Computed values

- clean InAs (110), reaction Si2H6(g) → SiH3* + SiH3* (dissociative adsorption; SiH3 goes to the In atom and SiH3 to the As atom) at two bonded surface atoms (bare In and bare As), 1.57 nm² surface cell: transition-state theory on RPBE//r2SCAN+rVV10 (remark: r2SCAN+rVV10 missed its lab check on barriers) log10 of the reaction rate per free site in s⁻¹ from the gas at 1 Torr and 400 °C -10.2, log10 of the reaction rate per free site in s⁻¹ from the gas at 1 Torr and 550 °C -7.9, log10 of the reaction rate per free site in s⁻¹ from the gas at 1 Torr and 700 °C -6.3
- (0001)-oriented wurtzite-phase ZnO, surface-hydroxylated to 5.6 bridging OH groups/nm², O atom (bonded to H and C, and to Zn of the surface; donating an H bond to O) of intact adsorbed iPrOH, areal coverage of 0.92 per square nanometer: PBEsol ΔSCF on r2SCAN+rVV10 geometries (remark: the slab has an unscreened polarization field; the slab's own field lowers the top's lines by roughly 0.2 eV against the substrate's; at best metastable, as a reacted form is lower; a bond of the surface opens) O 1s BE (vs. E_vac of the adsorbate-free surface, one-point calibration to experiment) 535.35 eV, O 1s CLS relative to the substrate component 1.83 eV
- diamond (C), aluminum-vacancy complex, charge -2, spin 1/2, about C2h symmetry, nucleus: C with 4 C at 1.53 to 1.55 Å, 2.44 Å from the atom with the most spin, mean of 4 alike: r2SCAN on HSE06 geometries (remark: in a test radical the isotropic part was over 25% off the all-electron value) ¹³C Fermi contact term a 10.1 MHz, dipolar ¹³C hyperfine coupling constant T (A∥ = a_iso + 2T) 2.02 MHz
- the transition state in the aqueous cleavage of the Si-H bond of Si(GeH3)3-H (a cluster model of SiGe) by HF with H3O⁺, 3 further explicit waters, etchant at 1 mol/L, its parts already together, direct path with no adduct; at this point: Si-F forms, Si-H breaks and 3 H transfers: ωB97M-V/SMD//B3LYP-D4 Si–H(leaving group) Wiberg bond index 0.43, IAO charge on the central Si atom 0.45 e, IAO charge on the leaving H -0.25 e, bond order (Wiberg) of the nascent Si–F bond 0.34
- bixbyite Y2O3, complex formed by a zirconium substitutional on yttrium and a silicon substitutional on yttrium, charge +1, spin 1/2, on the Y site with 6 O at a mean 2.28 Å and the Y site with 6 O at a mean 2.28 Å, about C1 symmetry, nucleus: O with 4 Y at 2.24 to 2.31 Å, 4.25 Å from the atom with the most spin: HSE06 (remark: this charge is never the stable one) p contribution to the site's PAW-sphere spin magnetisation 0.009 electrons
- α-Al2O3 in No. 167, complex formed by a zirconium substitutional on aluminum and a silicon substitutional on aluminum, charge -1, spin 1/2, about C1 symmetry, nucleus: O with 1 Si at 1.75 Å and 3 Al at 1.87 to 2.13 Å, 3.58 Å from the atom with the most spin: r2SCAN on HSE06 geometries (remark: this charge is never the stable one; in a test radical the isotropic part was over 25% off the all-electron value) Fermi contact hyperfine coupling a_iso of ¹⁷O -12.7 MHz, uniaxial hyperfine constant b of the oxygen-17 nucleus (A∥ = a + 2b) -1.17 MHz
- amorphous In-Ga-Zn-O (In:Ga:Zn = 10:1:1), In atom (bonded to 5 O; 3.89 Å from the defect) at interstitial H (charge -1; as H on metal; nearest metals Zn at 1.9 Å, Ga at 2.0 Å, In at 2.1 Å, In at 3.1 Å and In at 3.1 Å): HSE06 on r2SCAN geometries (remark: such values missed their lab check, which had only other elements; a learned potential made the glass; usually not the lowest form at this charge) QCC C_Q for In-115 -164 MHz
- gaseous PH2(hmds), name: (bis(trimethylsilyl)amino)phosphine: ωB97X-D3(BJ) r(P-H) (center to ligand) 1.423 angstrom, P–N distance 1.710 angstrom, hydrogen–phosphorus–hydrogen angle 92 °, angle between the P–H and P–N bonds 101 °
- the reaction HCOOH* → COOH* + H* on Ru(0001) precovered with 3.1 Me-amd per nm², 1.59 nm² cell, Me-amd: N,N'-dimethylacetamidinate: rev-vdW-DF2 (remark: not checked against measurements) surface reaction energy ΔE, each adsorbate in its own cell -0.87 eV
- amorphous Ga-Zn mixed oxide with a molar Ga-to-Zn ratio of 1:1, O atom (bonded to 1 Ga and 2 Zn; to 1 Ga and 3 Zn without the defect; 3.74 Å from the defect) at interstitial H (charge -1; as a hydroxyl; nearest metals Zn at 2.4 Å, Ga at 2.5 Å, Ga at 2.6 Å, Zn at 2.7 Å and Ga at 3.0 Å): r²SCAN (remark: such values missed their lab check; a learned potential made the glass; metals trap two of the electrons; includes a lasting rearrangement of the glass) ¹⁷O quadrupole coupling C_Q (eQV_zz/h) 4.58 MHz, asymmetry η_Q of the quadrupole coupling tensor 0.41
- RuAl in Pm-3m, interstitial I, another low site, I takes a site of Al and pushes that atom out, I next to 7 Ru and 5 Al, host Al/Ru displaced off the lattice sites, 0.13 Å from the nearest ideal Al site: RPBE on rescaled r2SCAN geometries (remark: not checked against measurements; the lowest interstitial has a host atom off its site, which may take a high barrier to reach; the small cell strains the interstitial, raising its energy) energy above the r2SCAN ground-state configuration (I coordinated by 8 Ru and 5 Al, host Al displaced from its lattice position, ZPE not included) 0.19 eV
- monoclinic ZrO2, selenium substitutional on oxygen, charge +3, spin 1/2, on the O site with 3 Zr at a mean 2.09 Å, about C1 symmetry, nucleus: Zr with 6 O at 2.03 to 2.33 Å and 1 Se at 2.98 Å, 2.98 Å from the atom with the most spin: DD-PBE0 on HSE06 geometries (remark: this charge is never the stable one; the isotropic part lacks core polarization) b(⁹¹Zr) (axial hf coupling, A∥ = a + 2b) -5.33 MHz